1. MnRh5Co2 (I4/mmm): PBEsol K_0 243 GPa
2. LiCa2RuO6 (I4/m), +0.8% uniaxial strain along [110]: r2SCAN mean density of states in a window of roughly ±0.2 eV centred on E_F 0.318 states/eV per atom, electron spin polarization in an energy window around E_F 98.30 %, largest local spin magnetic moment μ_spin 0.628 μ_B, E_strained − E_unstrained 0.249 meV atom⁻¹, uniaxial stress σ (positive in tension) 0.904 GPa